Calculated properties

* Y2ScInN4 [Cmmm], at 4 GPa: vdW-DF volume 13.8 Å^3/atom
* ZrTiCo₂Cu₂In₂ [#115]: DFT-LDA electronic DOS in a window of about ±0.2 eV centered on the Fermi energy 0.899 states/eV per atom
* Mg₆CdO₇ [#71]: PET-OMAD-S (machine-learned potential) K0 148 GPa
* Li2Tl2STe2Se [C2]: DFT (PBEsol) electron effective mass m* 0.15 m_0
* SrAgZnGa [#160]: revTPSS electronic DOS in a window of about ±0.2 eV centered on the Fermi energy 0.528 states/eV per atom, avg. Fermi velocity vF 5.434 10⁵ m/s
* lead titanate [#11], (100)-plane biaxial strain: +3%, cell clamped out of plane: DFT (PBEsol) ε(0) 31.2; vs lab value: unstrained PbTiO3 (P4mm): static permittivity 200 (ceramic, approximate)
* Y₂LaNi [#99]: DFT (PBEsol) direction-averaged ρλ 13.30 10⁻¹⁶ Ω m², in-plane ρλ product 11.88 10⁻¹⁶ Ω m², isotropic Poisson ratio (VRH) 0.358, longitudinal sound speed in the polycrystalline material 3.403 km s⁻¹, transverse acoustic velocity vT in polycrystalline form 1.599 km s⁻¹, Debye temperature from elastic constants 180.5 K
* Ga2AlB2Sb5 [Cm]: B3LYP calculated lowest direct bandgap 1.209 eV